With SOGGA11, we obtain for V2AgCu (P4mm, No. 99) a DOS near E_F (about ±0.2 eV) of 1.211 states/eV per atom, a Fermi-surface average of v_F of 2.426 10⁵ m/s, a direction-averaged ω_p of 4.214 eV, an ab-plane unscreened plasma frequency of 4.484 eV, a c-axis unscreened plasma energy of 3.614 eV and a bulk resistivity × MFP, directional mean of 8.268 10⁻¹⁶ Ω m².
Calculations on NbRuIr (P63/mmc) with r2SCAN yield a DOS near E_F (about ±0.2 eV) of 0.560 states/eV per atom, a direction-averaged ω_p of 4.270 eV, an ab-plane unscreened plasma frequency of 4.084 eV, a c-axis unscreened plasma energy of 4.619 eV, a bulk resistivity × MFP, directional mean of 13.95 10⁻¹⁶ Ω m² and a product of resistivity and electron mean free path in the ab plane of 14.87 10⁻¹⁶ Ω m².